Calculated properties

Calculations on Cu1 Ge2 Hf1 [P4/nmm] with vdW-DF3-opt1 (remark: doubtful: it includes the strain energy of another functional's geometry) yield a heat of formation of -0.45 eV per atom.
Calculations on Se2 Te1 Y2 [Immm] with PET-OMat-S (machine-learned potential) yield a heat of formation of -1.75 eV per atom.
Calculations on a sheet of Ga2 In1 Te3 [Cm] (number of layers: 1) with rVV10 yield a heat of formation of -0.22 eV per atom.
With MS-PBEl, we obtain for Ba2ZnNAs [P21/m] a heat of formation of -0.76 eV per atom.
With DFT (LDA), we obtain for In3 La3 Ni1 Pt2 [P-62m] (remark: doubtful: it includes the strain energy of another functional's geometry) a heat of formation of -0.83 eV per atom.
Calculations on Bi1 F1 Se2 Sr1 [P4/nmm] with PET-MAD-S 1.6+D3(BJ) (machine-learned potential) yield a heat of formation of -2.00 eV per atom.
Calculations on LaAl3S6 [R3] with DFT-HSE06 yield a heat of formation of -1.36 eV per atom.
With DFT-PBEsol, we obtain for Mg4 Se5 Zn1 [R3m] a heat of formation of -1.09 eV per atom.
With DFT-r2SCAN, we obtain for Hf4CuZn [P4/mcc] a heat of formation of -0.11 eV per atom.
Calculations on Ni1 Pt1 Si2 [Pmn21] with DFT-r2SCAN yield a heat of formation of -0.57 eV per atom.
With DFT-HSE06, we obtain for BaScAgSe3 [P21/m] a heat of formation of -1.66 eV per atom.
Calculations on Ca4Pt3 [R-3m] with WC (remark: doubtful: it includes the strain energy of another functional's geometry) yield a heat of formation of -0.80 eV per atom.
Calculations on Pb6S2TeSe3 [Cm] with MACE-MPA-0 (machine-learned potential) yield a heat of formation of -0.53 eV per atom.
With MACE-MPA-0 (machine-learned potential), we obtain for Cd8 S3 Se1 Te4 [Pm] a heat of formation of -0.53 eV per atom.
With DFT-r2SCAN, we obtain for Au3 Cu1 Ni2 Sn6 [P-31m] a heat of formation of -0.16 eV per atom.
Calculations on Ni3 Se4 Te2 [C2/m] with SOGGA (remark: doubtful: it includes the strain energy of another functional's geometry) yield a heat of formation of -0.30 eV per atom.